DFT results

According to r2SCAN meta-GGA, Hg substituting for Al at the Σ7 (321)[-111] symmetric tilt grain boundary in fcc Al (one Hg atom per 0.30 nm² of GB area, tension normal to the GB at 0 K, lateral lattice parameters fixed, 52-site bicrystal, minimum width 4.9 Å, GB spacing 14 Å, strain relative to the length of the clean bicrystal) has a distance between the Al-Al neighbours that the load stretches most (at 0% strain) of 2.79 Å and a largest void radius r_void to the nearest atomic center at ε = 0% of 2.3 angstrom.